DFT results

## one Sc atom filling a single Si vacancy in the top atomic layer of the Si-terminated (111) facet of CoSi2
BEEF-vdW on rescaled rev-vdW-DF2 geometries results
remark: the same calculation in rev-vdW-DF2 missed its lab check on pure metals; the thin clean slab is slightly more stable with its upper planes slid
Sc_Si defect formation energy with chemical potentials from solid Sc and solid Si: -0.45 eV
seg. energy (ref. like site at depth 6.1 Å, negative favors this site): -0.80 eV

## β-Si3N4 (P63/m), Si on N's site next to a vacancy of N, on the N site with 3 Si neighbours at a mean 1.73 Å and the N site with 3 Si neighbours at a mean 1.74 Å, net spin 1 μB at charge +1 and 0 μB at charge 0, in a metastable form at charge 0
HISS results
remark: such values missed their lab check
0 K emission peak width (FWHM) for capture of a CBM electron by the +1 charge state: 0.61 eV
photoluminescence linewidth at 0 K for recombination of a valence-band hole with the defect in charge state 0: 0.61 eV

## IrSi (Pnma), O trapped at a vacancy of Ir, O next to 2 Si and 1 Ir, including the vacancy's formation, O taken from O2 gas, removed Ir referred to the pure element
r²SCAN results
remark: not checked against measurements
dissolution energy neglecting zero-point vibrations: -0.42 eV
E_sol (with ZPE): -0.38 eV

## low-density amorphous structure of InGaZnO4 at 5.24 grams per cubic centimetre, In atom (bonded to 5 O at 2.08 to 2.25 Å), defect-free, melt-quenched sample 7
r²SCAN results
remark: such values missed their lab check, which had only other elements; a learned potential made the glass
¹¹⁵In nuclear quadrupole coupling constant (C_Q): 222 MHz
asymmetry parameter η of the electric field gradient tensor: 0.35

## bare Pt(111) surface, one impact of a neutral 14.3 eV Xe atom, 45° off normal, 0 K slab, initial line of flight 0.97 and 1.34 Å from two outermost-layer Pt atoms
r2SCAN molecular dynamics results
remark: not checked against measurements; one trajectory, not a mean
kinetic energy of the scattered Xe: 6.96 eV
fraction of incident energy retained by the reflected Xe: 48.7 %
exit angle of the scattered Xe from the surface normal: 55 °
lab-frame scattering angle of reflected Xe w.r.t. its incident direction: 83 °

## [GeCl2(OH)3]⁻ in aqueous solution, triangular bipyramid, multiplicity 1
B3LYP-D4/C-PCM with no outer waters results
d_min(Ge–Cl): 2.252 Å
longest Ge–Cl bond distance: 2.544 Å
Ge–OOH distance: 1.798 Å

## [WO(C6H6O7)(OH)2] = [WO2(C6H6O7)(OH)]⁻ + H⁺ in aqueous solution, ligand, in any protonation state: citrate
r2SCAN-D4/SMD//B3LYP-D4 with no outer waters and a literature proton hydration energy results
remark: the same calculation in ωB97M-V/SMD missed its lab check; the method's mean absolute error on like measurements is 4.0 log units
acidity constant pK_a at 25 °C: 0.5

## Ge (P6_3/mmc), substitutional sulfur atom occupying the germanium site at the (0001) stacking fault of type I3 (T2), charge state 0
r2SCAN (VASP) results
V_rel (far from the fault): 4.4 Å3

## GeH4 adsorbed on hydroxylated monoclinic ZrO2(-111), with 4.5 bridging OH per nm², coverage 0.75 per nm², intact
r2SCAN+rVV10 results
sum of the net atomic Bader charges over the adsorbate: 0.02 e
change in vacuum level on adsorption: -0.13 eV

## pristine Co(0001), C atom (bonded to 3 H and N; one of 4 alike) of intact adsorbed SiMe2(NMe2)2, coverage = 1.19/nm2
r2SCAN on r2SCAN+rVV10 geometries results
remark: the hole is probably overscreened in this small cell
net Bader charge of the core-ionized carbon atom, core-hole charge included: -0.81 e
increase in the adsorbate's Bader electron population with the core hole (an overestimate of the charge transfer): 0.45

## gas-phase reaction TaF5 → TaF4 + F
PBE0-D3(BJ) results
initial-state Ta-F bond length for the ligand that is lost: 1.873 Å
total Wiberg-Mayer bond order to the leaving ligand: 0.80
relaxed force constant of the bond that breaks: 454 N/m
q_Bader(leaving ligand) in the reactant: -0.67 e
non-ZPE-corrected dissociation energy to fragments in their unrelaxed geometries: 698 kJ/mol

## monoclinic HfO2 (P21/c), Y on Hf's site, net spin 2 μB at charge +1 and 1 μB at charge 0
DD-r2SCAN results
remark: the same atoms are lower as another defect; the host also self-traps holes; such values missed their lab check
vertical photoionisation energy for hole release from charge state +1: 1.92 eV